Relaxed structures from a DFT study of these cases:
- bulk polar (Pca21) Hf0.5Zr0.5O2; ordered alloy, stress-free
- bulk fcc Pt; stress-free
- a shorted capacitor of polar (Pca21) Hf0.5Zr0.5O2 (001) between Pt(111) electrodes; 8 cation planes thick, ordered alloy, fcc Pt strained to fit the film, abrupt single-domain model

They can include metastable forms, forms that only their symmetry keeps from distorting, and reference structures, such as a clean host or a free molecule. Many lattices were held, and may come from another functional. Learned potentials proposed many of the starting structures, and made any amorphous part.

A periodic stack of film and electrode (16 Hf, 64 O, 40 Pt and 16 Zr atoms), relaxed in r2SCAN+rVV10 with its third lattice vector free:
136
Lattice="5.2469 5.0351 0 -5.2438 5.0351 0 -1.0739 -1.0786 32.4466" pbc="T T T"
Zr 2.47 2.391 0.004
Zr 2.54 7.531 0.021
Hf -0.112 4.685 0.17
O 3.421 5.753 0.581
O 0.792 1.415 0.696
O -1.842 5.755 0.728
O 0.807 6.416 0.719
O -1.156 8.405 1.042
O -3.818 3.838 1.277
O -1.191 3.342 1.357
O 1.419 3.737 1.383
Zr 2.852 4.821 2.491
Hf 0.222 7.457 2.48
Hf 0.237 2.441 2.628
Zr -2.404 4.782 2.591
O -0.621 0.705 3.195
O -0.607 5.748 3.214
O -3.265 6.489 3.237
O 1.997 6.511 3.182
O -1.337 8.426 3.698
O -1.314 3.396 3.836
O -3.979 3.782 3.791
O 1.289 3.826 3.843
Zr -2.748 2.429 5.094
Zr 2.516 2.446 5.082
Hf -0.112 4.768 5.098
Hf -0.113 9.802 5.051
O 0.721 1.456 5.721
O -1.889 5.731 5.709
O 3.357 5.723 5.698
O 0.734 6.484 5.75
O -1.178 3.391 6.343
O -3.822 3.821 6.322
O 1.429 3.806 6.345
O -1.164 8.427 6.295
Hf 0.227 2.445 7.605
Zr -2.396 4.782 7.61
Zr 2.85 4.787 7.606
Hf 0.228 7.483 7.599
O -0.613 0.717 8.249
O -3.241 6.523 8.226
O 2.006 6.526 8.223
O -0.612 5.755 8.25
O -1.313 8.432 8.841
O -1.313 3.398 8.86
O -3.959 3.82 8.854
O 1.288 3.824 8.86
Zr -2.739 2.435 10.135
Zr 2.505 2.434 10.131
Hf -5.362 4.772 10.12
Hf -0.117 4.77 10.124
O -1.904 5.714 10.729
O 3.342 5.713 10.727
O 0.711 1.476 10.75
O 0.714 6.511 10.751
O -1.181 3.389 11.386
O -3.827 3.826 11.381
O 1.419 3.824 11.384
O -1.178 8.424 11.378
Hf 0.235 2.445 12.637
Zr -2.388 4.782 12.649
Zr 2.858 4.783 12.647
Hf 0.237 7.479 12.635
O -0.569 0.671 13.214
O -0.569 5.706 13.216
O -3.195 6.572 13.185
O 2.051 6.572 13.183
O -1.287 3.372 13.915
O -3.936 3.839 13.914
O 1.309 3.84 13.916
O -1.285 8.408 13.909
Zr -2.754 2.417 15.134
Zr 2.493 2.419 15.129
Hf -5.383 4.78 15.129
Hf -0.139 4.78 15.132
O -2.002 5.61 15.548
O 3.244 5.605 15.541
O 0.629 1.573 15.572
O 0.626 6.611 15.565
O -1.246 3.339 16.467
O -3.895 3.87 16.465
O 1.35 3.865 16.469
O -1.247 8.373 16.464
Hf 0.246 2.41 17.561
Zr -2.386 4.777 17.582
Zr 2.859 4.782 17.577
Hf 0.249 7.453 17.559
O -0.508 0.572 17.745
O -0.505 5.611 17.747
O -3.132 6.639 17.798
O 2.121 6.649 17.766
Pt -0.601 0.708 19.911
Pt -1.308 3.257 19.889
Pt -3.943 3.811 19.905
Pt 1.301 3.808 19.921
Pt -0.597 5.744 19.902
Pt 2.034 6.345 19.947
Pt -1.306 8.293 19.877
Pt -3.209 6.342 19.975
Pt -2.557 2.976 22.34
Pt 2.696 2.97 22.337
Pt 1.425 5.495 22.332
Pt 0.077 7.985 22.346
Pt -1.198 0.436 22.392
Pt 0.075 2.902 22.36
Pt -3.829 5.493 22.378
Pt -1.199 5.464 22.37
Pt -2.481 4.519 24.648
Pt 0.163 4.499 24.589
Pt 2.8 4.499 24.643
Pt -1.161 1.966 24.698
Pt 1.456 1.975 24.731
Pt -5.077 4.476 24.67
Pt -1.166 7.013 24.667
Pt 1.463 7.007 24.66
Pt -1.256 3.616 26.837
Pt 1.589 3.643 26.89
Pt -2.396 0.99 26.983
Pt -2.513 6.038 27.026
Pt 0.157 5.965 26.978
Pt -1.142 8.356 27.035
Pt -3.789 3.318 27.055
Pt 0.178 0.504 27.155
O 0.161 2.464 27.654
Pt -2.503 2.629 29.345
Pt -1.192 5.04 29.333
Pt 1.491 5.152 29.329
Pt 0.09 7.562 29.341
Pt -1.156 -0.093 29.646
Pt 0.166 2.645 29.602
Pt 2.762 2.61 29.677
Pt -3.777 5.284 29.757
O 0.046 7.472 31.331
O -2.424 2.502 31.353
O 0.31 2.832 31.504
Hf -1.129 8.759 32.389
